First-principles data

Task: estimate the G0W0 with the Bethe-Salpeter equation (from r2SCAN) result for tetragonal scheelite BiVO4 (I41/a).
Answer: lowest direct exciton energy (G0W0+BSE) 3.26 eV and calculated electron–hole binding energy counted in the optical gap E_opt 0.31 eV

Task: estimate the G0W0 with the Bethe-Salpeter equation (from r2SCAN) result for Y3AlO6 (Cmc21).
Answer: lowest direct exciton energy (G0W0+BSE) 6.21 eV and calculated electron–hole binding energy counted in the optical gap E_opt 0.67 eV

Task: estimate the G0W0 with the Bethe-Salpeter equation (from r2SCAN) result for ordered MoSe0.5S1.5 (P3m1).
Answer: lowest direct exciton energy (G0W0+BSE) 1.47 eV and calculated electron–hole binding energy counted in the optical gap E_opt 0.08 eV

Task: estimate the G0W0 with the Bethe-Salpeter equation (from r2SCAN) result for 2H-SnS2.
Answer: lowest direct exciton energy (G0W0+BSE) 2.70 eV

Task: estimate the G0W0 with the Bethe-Salpeter equation (from r2SCAN) result for LiNbO3-type MgGeO3.
Answer: lowest direct exciton energy (G0W0+BSE) 5.22 eV and calculated electron–hole binding energy counted in the optical gap E_opt 0.34 eV

Q: What does G0W0 with the Bethe-Salpeter equation (from r2SCAN) give for cubic BN?
A: The lowest direct exciton energy (G0W0+BSE) is 11.26 eV and the calculated electron–hole binding energy counted in the optical gap E_opt is 0.38 eV.

Task: estimate the G0W0 with the Bethe-Salpeter equation (from r2SCAN) result for ordered In1.5Ga0.5O3 (R-3).
Answer: lowest direct exciton energy (G0W0+BSE) 3.23 eV and calculated electron–hole binding energy counted in the optical gap E_opt 0.18 eV

Q: What does G0W0 with the Bethe-Salpeter equation (from r2SCAN) give for MgZnSnO4 (P4122)?
A: The lowest direct exciton energy (G0W0+BSE) is 4.64 eV and the calculated electron–hole binding energy counted in the optical gap E_opt is 0.27 eV.

Q: What does G0W0 with the Wannier-Mott model (from r2SCAN) give for NaSi (C2/c) (remark: with the binding by the Wannier-Mott model)?
A: The lowest direct exciton energy (G0W0+BSE) is 2.08 eV.

Q: What does G0W0 with the Bethe-Salpeter equation (from r2SCAN) give for MgB2C2 (Pnnm)?
A: The lowest direct exciton energy (G0W0+BSE) is 2.62 eV and the calculated electron–hole binding energy counted in the optical gap E_opt is 0.17 eV.

Task: estimate the G0W0 with the Bethe-Salpeter equation (from r2SCAN) result for clinopyroxene CaZnGe2O6 (C2/c).
Answer: lowest direct exciton energy (G0W0+BSE) 5.11 eV and calculated electron–hole binding energy counted in the optical gap E_opt 0.46 eV

Task: estimate the G0W0 with the Bethe-Salpeter equation (from r2SCAN) result for SrBi2O6 (P-31m).
Answer: lowest direct exciton energy (G0W0+BSE) 3.11 eV and calculated electron–hole binding energy counted in the optical gap E_opt 0.40 eV

Task: estimate the G0W0 with the Bethe-Salpeter equation (from r2SCAN) result for alpha-LiAlO2 (R-3m).
Answer: lowest direct exciton energy (G0W0+BSE) 9.48 eV and calculated electron–hole binding energy counted in the optical gap E_opt 0.76 eV

Q: What does G0W0 with the Bethe-Salpeter equation (from r2SCAN) give for ZrGe2O6 (P-31m)?
A: The lowest direct exciton energy (G0W0+BSE) is 5.38 eV and the calculated electron–hole binding energy counted in the optical gap E_opt is 0.73 eV.

Task: estimate the G0W0 with the Bethe-Salpeter equation (from r2SCAN) result for Y2O2(O2) (C2/m).
Answer: lowest direct exciton energy (G0W0+BSE) 4.81 eV and calculated electron–hole binding energy counted in the optical gap E_opt 1.91 eV

Q: What does G0W0 with the Wannier-Mott model (from r2SCAN) give for SrSn3Se4 (Pm)?
A: The lowest direct exciton energy (G0W0+BSE) is 1.15 eV.

Q: What does G0W0 with the Wannier-Mott model (from r2SCAN) give for MgTiN2 (R-3m) (remark: with the binding by the Wannier-Mott model)?
A: The lowest direct exciton energy (G0W0+BSE) is 2.52 eV.

Task: estimate the G0W0 with the Wannier-Mott model (from r2SCAN) result for C40 CrSi2 (P6222) (remark: with the binding by the Wannier-Mott model).
Answer: lowest direct exciton energy (G0W0+BSE) 0.73 eV

Task: estimate the G0W0 with the Wannier-Mott model (from r2SCAN) result for PbIn2O5 (Cmcm) (remark: with the binding by the Wannier-Mott model).
Answer: lowest direct exciton energy (G0W0+BSE) 1.80 eV

Task: estimate the G0W0 with the Bethe-Salpeter equation (from r2SCAN) result for LuYO2(O2) (Cm).
Answer: lowest direct exciton energy (G0W0+BSE) 4.92 eV and calculated electron–hole binding energy counted in the optical gap E_opt 1.65 eV

Task: estimate the G0W0 with the Bethe-Salpeter equation (from r2SCAN) result for NaLuS2 (R-3m).
Answer: lowest direct exciton energy (G0W0+BSE) 4.57 eV and calculated electron–hole binding energy counted in the optical gap E_opt 0.49 eV

Q: What does G0W0 with the Bethe-Salpeter equation (from r2SCAN) give for Lu2O2(O2) (C2/m)?
A: The lowest direct exciton energy (G0W0+BSE) is 4.99 eV and the calculated electron–hole binding energy counted in the optical gap E_opt is 1.54 eV.

Q: What does G0W0 with the Bethe-Salpeter equation (from r2SCAN) give for CdI2-type SiS2?
A: The lowest direct exciton energy (G0W0+BSE) is 3.11 eV and the calculated electron–hole binding energy counted in the optical gap E_opt is 0.21 eV.

Q: What does G0W0 with the Bethe-Salpeter equation (from r2SCAN) give for Sr2Hf7O16 (R-3)?
A: The lowest direct exciton energy (G0W0+BSE) is 6.13 eV and the calculated electron–hole binding energy counted in the optical gap E_opt is 0.77 eV.